DFT results

At the r²SCAN level, Zr2Ta3Ga4 (P21/c, no. 14) shows a free-carrier plasma frequency of 2.43 eV, a r.m.s. Fermi speed of 2.79 ×10⁵ m/s, an interconnect figure of merit ρλ of 25.2 ×10⁻¹⁶ Ω m², a minimum plasma frequency of 2.05 eV, a largest intraband plasma frequency of 2.73 eV and a product of bulk resistivity and mean free path (ρ0λ) along the optimal axis of 19.8 ×10⁻¹⁶ Ω m².

At the r²SCAN level, K2AsOF5 (I4mm, no. 107) shows an average volume per atom of 15 Å3/atom.

According to r²SCAN+U, Cs2PdPu3O12 (R-3) has a mean Bader atomic volume of cesium of 40.0 Å3, a mean Bader atomic volume of palladium of 10.9 Å3, a mean Bader atomic volume of plutonium of 14.2 Å3 and a mean Bader atomic volume of oxygen of 15.5 Å3.

At the r²SCAN+rVV10 level, Y3In3TiSe8 (R-3m, no. 166) shows an αs (opaque sample) of 70 %, a visible light transmission (VLT) through a 10 nm film of 63 %, a width of the hyperbolic region of 0.00 eV and an average imaginary part of the interband relative permittivity (800–2500 nm) of 5.0.

At the r²SCAN level, Ca2Rh3GaGe4 (P-4m2, no. 115) shows a free-carrier plasma frequency of 4.59 eV, a r.m.s. Fermi speed of 5.29 ×10⁵ m/s, an interconnect figure of merit ρλ of 12.9 ×10⁻¹⁶ Ω m², a minimum plasma frequency of 2.72 eV, a largest intraband plasma frequency of 5.28 eV and a product of bulk resistivity and mean free path (ρ0λ) along the optimal axis of 9.84 ×10⁻¹⁶ Ω m².

According to r²SCAN shifted to the HSE06 gap, EuZnAsH (P3m1, no. 156) has a static index of refraction (electronic only) of 3.25, a high-frequency relative permittivity of 10.6, a RI at 589 nm of 3.83, an optical anisotropy Δn in the long-wavelength limit of 0.192, an optical anisotropy Δn (589 nm) of 0.196 and an absorption threshold for vertical transitions at α = 1 μm⁻¹ of 1.61 eV.

According to r²SCAN, InTi4N2S (P-6m2) has a size of the N NMR quadrupolar coupling CQ of 0.024 MHz, a highest N NQR frequency of 0.018 MHz, an electric field gradient (EFG) Vzz at sulfur nuclei of 3.22 ×10²¹ V/m², an EFG asymmetry parameter η at the S site of 0.00, a size of the S NMR quadrupolar coupling CQ of 5.40 MHz and a highest S NQR frequency of 2.70 MHz.

According to r²SCAN, Zr4CuC2 (Cmcm) has a Fermi-level DOS projected onto Zr 4d orbitals (per eV per Zr atom) of 0.78, a Fermi-level DOS projected onto Cu 3d orbitals (per eV per Cu atom) of 0.19 and a Fermi-level DOS projected onto C 2p orbitals (per eV per C atom) of 0.11.

At the r²SCAN level, Ca2Al3Ge (Pmm2, no. 25) shows an average imaginary part of the interband relative permittivity (800–2500 nm) of 9.1.

According to r²SCAN, Sr3Ag3Au2 (Cmcm, no. 63) has a nearest-neighbour Ag–Au distance of 2.78 Å and a nearest-neighbour Sr–Ag distance of 3.25 Å.

At the r²SCAN level, LaMg2Pt (Cmcm, no. 63) shows a mean Bader atomic volume of lanthanum of 26.1 Å3, a mean Bader atomic volume of magnesium of 12.2 Å3 and a mean Bader atomic volume of platinum of 43.3 Å3.

According to r²SCAN, MgHf2Zr3N6 (C2/m, no. 12) has a mean Bader atomic volume of magnesium of 4.6 Å3, a mean Bader atomic volume of hafnium of 10.9 Å3, a mean Bader atomic volume of zirconium of 11.4 Å3 and a mean Bader atomic volume of nitrogen of 13.2 Å3.